Computed values

Crystal & Symmetry & System & Theory & Electronic density of states at the Fermi energy, N(E$_F$) [states/(eV atom)] \\
\hline
cubic LiAl & Fd-3m, No. 227 & randomly distributed Li_Al substitutional defects, 12% of Al sites, equivalent to 6.2 per 100 total lattice sites & LDA on PBEsol geometries & 0.18 \\